Computed values

perovskite phase of NaTaO3, (110) thin film at a biaxial misfit strain of -2%, Pnma symmetry, a ≤ b in pseudocubic notation, single-domain state at 0 K, mechanically clamped; LDA (remark: the same calculation in r2SCAN+rVV10 missed its lab check; the soft mode is very sensitive to the pseudopotentials); static relative permittivity εr (lowest principal value) 54.2; intermediate principal static relative permittivity 86.5; largest principal zero-frequency dielectric constant 137